Computed values

According to transition-state theory on ωB97M-V//r²SCAN+rVV10, the reaction O-H* + Ru(EtCp)2 → O-Ru(EtCp)* + EtCpH (Ru(EtCp)2 = bis(ethylcyclopentadienyl)ruthenium) at a full inhibitor layer of butylphosphonic acid (bound by BuPO3H2 + OH* → PC4H10O3* + H2O; 0.7 per nm²) on methylated amorphous SiO2 as a model for SiOCH, with 2.8 Si–CH3 nm⁻² and 1.4 OH nm⁻² (1.45 nm² supercell, gas pressure 10 Pa) (remark: not checked against measurements; one patch of a glass that a learned potential made; the slab may have a lower form; with estimated vibrations) has a log10 of net reaction events per site per second at 150 °C, disregarding competing reactions of -24.8, a log10 of net reaction events per site per second at 250 °C, disregarding competing reactions of -20.1 and a log10 of net reaction events per site per second at 350 °C, disregarding competing reactions of -17.0.